{"formula": "ordered Li9Si2.5Ge1.5", "sg": "P3m1, No. 156", "xc": "r2SCAN", "density of electronic states g(E) within roughly 0.4 eV on either side of the Fermi level [states/eV per atom]": 0.194}
{"formula": "Ta4CN", "sg": "P-3m1, No. 164", "xc": "WC", "density of electronic states g(E) within roughly 0.4 eV on either side of the Fermi level [states/eV per atom]": 0.350}
{"formula": "Al4PAs2Sb", "sg": "Cmmm, No. 65", "xc": "r2SCAN", "density of electronic states g(E) within roughly 0.4 eV on either side of the Fermi level [states/eV per atom]": 0.315}
{"formula": "Th2Ni17", "sg": "P6_3/mmc, No. 194", "case": "neutral vacancy on the Ni sublattice (VNi) (14-fold site), 38-atom cell", "xc": "r2SCAN", "density of electronic states g(E) within roughly 0.4 eV on either side of the Fermi level [states/eV per atom]": 1.041, "spin polarization P close to the Fermi level [%]": -61.25, "total spin moment m_s of the cell [μB]": 14.51, "highest spin magnetic moment among all atomic sites [μB]": 0.711}
{"formula": "Au5Sb", "sg": "R32, No. 155", "case": "Cd on the Sb site (CdSb), 1 in 4", "xc": "TPSS", "density of electronic states g(E) within roughly 0.4 eV on either side of the Fermi level [states/eV per atom]": 0.290}
{"formula": "PbGe", "sg": "F-43m, No. 216", "xc": "PBE", "density of electronic states g(E) within roughly 0.4 eV on either side of the Fermi level [states/eV per atom]": 0.204}
{"formula": "Mn4Ru2SiGe", "sg": "P-4m2", "xc": "PBEsol", "remark": "doubtful", "density of electronic states g(E) within roughly 0.4 eV on either side of the Fermi level [states/eV per atom]": 0.491, "highest spin magnetic moment among all atomic sites [μB]": 2.599, "ΔH_mix relative to Mn2RuSi (F-43m) and Mn2RuGe (F-43m) [meV per atom]": 1.951}
{"formula": "BaPb", "sg": "P2_1/m, No. 11", "xc": "PBE", "density of electronic states g(E) within roughly 0.4 eV on either side of the Fermi level [states/eV per atom]": 0.508}